Compound; System; Functional; Remark; Net Bader charge per area of the O [e/nm²]
(001)-oriented ZrSi2–O–ZrSi2 sandwich with C49-structure leads and 2.4 interlayer atoms per nm²; stack order bottom → top, close-packed rows ∥; r2SCAN; an idealized interface; -4.0
the Mo-terminated A15 Mo3Si(001) / 2.8 O atoms per nm² / Mo2Si-terminated A15 Mo3Si(001) junction; listed from the bottom up, close-packed rows parallel; r2SCAN; an idealized interface; -3.7
TiSi2(001)/O/TiSi2(001) sandwich structure (C54 TiSi2, 15.3 O atoms per nm²); written from lowest layer to highest, close-packed rows running in the same direction, cell with a shortest and c longest; r2SCAN; "an idealized interface; a lower structure may exist"; -23.5
Ir-Ir contact between fcc (111) faces with interfacial O at 3.5 at/nm²; lower layer first, close-packed directions parallel, aligned electrodes; r2SCAN; an idealized interface; -2.9
hcp Ru(0001) / 15.9 O atoms per nm² / fcc Rh(111) junction; layers bottom-up, max. strain 0.3%, close-packed directions parallel; r2SCAN; an idealized interface; -14.2
Rh2Si-terminated MnP-type RhSi(101) / 7.7 O atoms per nm² / Rh2Si-terminated MnP-type RhSi(101) junction; layers listed bottom-up, with close-packed rows aligned and the two leads in twin orientation; r2SCAN; "an idealized interface; a lower structure may exist"; -12.8
fcc-Cu(111)/hcp-Ru(0001) interface at an interfacial O coverage of 14.9 atoms nm⁻²; from bottom to top, interface supercell of 13:12 surface cells, strain no more than 1.4%, close-packed rows 16° off those of the crystal before; r2SCAN; an idealized interface; -14.3
bcc Mo(110) / 45.5 O atoms per nm² / hcp Ru(0001) junction; from bottom to top, interface supercell of 14:15 surface cells, strain no more than 1.4%, close-packed rows 11° off those of the crystal before; r2SCAN; "an idealized interface; a lower structure may exist"; -51.2
junction of two bcc W(001) electrodes separated by O at 8.3 atoms per nm²; stack order bottom → top, close-packed rows ∥; r2SCAN; "an idealized interface; a lower structure may exist"; -9.8
(0001)-oriented VSi2–O–VSi2 sandwich with C40-structure leads and 2.8 interlayer atoms per nm²; stack order bottom → top, close-packed rows ∥; r2SCAN; an idealized interface; -4.7
C54 TiSi2(001) / 7.7 O atoms per nm² / bcc Mo(110) junction; bottom-to-top sequence, commensurate at 4:11 surface unit cells, largest strain 2%, close-packed rows of consecutive crystals misoriented by 13°, indexed with a < b < c; r2SCAN; "an idealized interface; a lower structure may exist"; -11.3
the CsCl-type RuAl(110) / 14.3 O atoms per nm² / CsCl-type RuAl(110) junction; listed from the bottom up, close-packed rows parallel; r2SCAN; "an idealized interface; a lower structure may exist"; -25.1